Simulation summary

## Zr5BSn3 (space group P6_3/mcm), under uniaxial strain of +1% in the [1-100] direction, other dimensions fixed
PBEsol results
electronic density of states near the Fermi level (within about 0.4 eV): 0.592 states/eV per atom
E_strain: 1.318 meV/atom
axial stress under uniaxial loading (tensile positive): 2.336 GPa

## TaAs (space group Cmcm)
r²SCAN+SOC results
V/N: 17.0 Å³/atom

## InGaAsSb (space group P3m1), same cell size and shape as InGaPSb
r2SCAN results
mean nearest-neighbor separation: 2.573 Å
mean As-site bond distance (CN = 4): 2.554 Å

## CaNiSi2 (space group Cmmm)
PET-OMat-S (machine-learned potential) results
elastic Debye temperature θD: 506.4 K

## Sc3VN4 (space group P2/c)
MACE-MPA-0 (machine-learned potential) results
formation energy: -1.72 eV/atom

## Ag3CuSe2 (space group R32), -1.5% (11-20) biaxial strain, out-of-plane dimension fixed
HSE03 results
calculated band gap: 0.32 eV

## Pt3Au (space group Pm-3m)
EAM (force field) results
remark: without LO-TO splitting
highest Γ-point phonon frequency: 148 cm^-1

## Ag2VPO6 (space group C2/m)
HSE06 results
calculated band gap: 3.37 eV

## SbSe2 (space group C2/m), initial symmetry C2/m
rev-vdW-DF2 results
V/N: 27.0 Å³/atom

## BaIn4As2 (space group C2/m)
r2SCAN results
formation energy: -0.38 eV/atom

## scrutinyite (PbO2), 6 GPa
vdW-DF-cx results
calculated band gap: 0.00 eV
measured: PbO2 (β, P42/mnm) at ambient pressure: optical gap 1.7 eV

## BiAlBr6 (space group R-3)
r2SCAN results
remark: doubtful: two programs disagree under PBEsol
extinction coefficient at 193 nm: 0.665